First-principles data

## Pb4Ta2O9 (P63/m, No. 176)
SG4 results
remark: doubtful
m_e*: 1.10 m_0

## CrMn2Ni (Fm-3m, No. 225)
PBEsol+SOC results
remark: doubtful
net spin moment: 1.02 μB per atom

## SrMgZnAl2 (Imm2, No. 44)
DFT (PBEsol) results
frequency of the lowest Γ-point optical mode (negative values denote imaginary frequencies): 107.6 cm^-1
electron-phonon interaction constant lambda: 0.279
electron MFP at 300 K: 12.65 nm

## ceria (CeO2), applied [001]–[110] shear of +3%
PBEsol+D4 results
strain energy per atom: 2.275 meV atom⁻¹
shear component of the stress tensor: 1.873 GPa

## BaAu2SnS4 (I222, No. 23)
rSCAN results
remark: doubtful: it includes the strain energy of another functional's geometry
enthalpy of formation: -0.88 eV per atom

## BaMg4Ge3 (P4/mmm, No. 123)
SCAN results
density of states within about 0.2 eV of the Fermi energy: 0.112 states/eV per atom

## ZnMoN2 (P63/mmc, No. 194)
WC results
remark: doubtful: the gap is so narrow that the bands may be inverted
m_h* (harmonic average over directions): 0.804 m_0

## CdSnO3 (P21/m, No. 11)
r²SCAN+D3(BJ) results
static dielectric constant: 9.3

## HfSnS2Se2 (Pm, No. 6)
r²SCAN+rVV10 results
remark: without LO-TO splitting
highest phonon wavenumber at q = 0 (without LO–TO splitting): 316 cm^-1

## Rh6ZnAgGa4 (I4/mmm, No. 139)
r2SCAN meta-GGA results
enthalpy of formation: -0.56 eV per atom

## MgAgAl4 (C2/m, No. 12), (001) in-plane biaxial strain of +2.4%, no out-of-plane cell relaxation
EAM (force field) results
remark: without LO-TO splitting
highest phonon wavenumber at q = 0 (without LO–TO splitting): 300 cm^-1

## Y2AuIn (P4/mmm)
r2SCAN meta-GGA results
mass density: 8.172 g/cm³
mean NN distance: 3.146 angstrom
cell length a: 3.595 angstrom
unit-cell edge length c: 7.699 angstrom
average distance from the Au site to its 8 nearest neighbors: 3.102 angstrom

## ZrPt2S6 (C2/m, No. 12)
rVV10 results
mean atomic volume: 21.2 Å³ per atom

## Li2CdSnBr6 (R3, No. 146), under biaxial strain of +0.75% in the (10-10) plane
r2SCAN meta-GGA results
frequency of the lowest Γ-point optical mode (negative values denote imaginary frequencies): 48.88 cm^-1

## TiNbW2N4 (Amm2)
r2SCAN meta-GGA results
density of states within about 0.2 eV of the Fermi energy: 0.274 states/eV per atom

## Pb2BiNbO6 (C2/m, No. 12)
DFT (PBEsol) results
m_h* (harmonic average over directions): 0.485 m_0
shear modulus (VRH average): 33.22 GPa
polycrystalline Young's modulus (Hill): 91.48 GPa
ν_H: 0.377
v_L (polycrystal): 4.298 km/s

## CsClF (I4/mmm)
PET-MAD-S 1.6 (machine-learned potential) results
enthalpy of formation: -2.02 eV per atom

## Ga4AlAs5 (R3m, No. 160)
DFT (PBEsol) results
m_e*: 0.04 m_0

## Ga2Al3As5 (R3m, No. 160), pressure: 4 GPa
r2SCAN meta-GGA results
cell length a: 3.948 angstrom
unit-cell edge length c: 48.34 angstrom
mass density: 4.542 g/cm³
mean NN distance: 2.416 angstrom
average distance from the As site to its 4 nearest neighbors: 2.418 angstrom

## IrBiP (P21/c, No. 14)
PET-OMat-S (machine-learned potential) results
bulk modulus B: 128 GPa

## RuCu3Ni2 (P3m1, No. 156)
PET-OMat-S (machine-learned potential) results
bulk modulus B: 182 GPa

## Sc2TeS (P63/mmc, No. 194)
LAK results
mean atomic volume: 21.8 Å³ per atom

## BaNiO3 (Pm-3m, No. 221)
HSE06 hybrid DFT results
density of states within about 0.4 eV of the Fermi energy: 0.317 states/eV per atom
maximum spin magnetic moment on a single atom: 1.245 μB

## BaMgZn (P4/nmm)
r2SCAN meta-GGA results
enthalpy of formation: -0.15 eV per atom